DFT results

Task: estimate the CAM-B3LYP result for CdSiPBi (I212121).
Answer: calculated min. direct gap 2.661 eV

Task: estimate the r²SCAN result for CaMgSbH (P4/nmm) (at the lattice parameters of CaMgBiH).
Answer: calculated min. direct gap 1.501 eV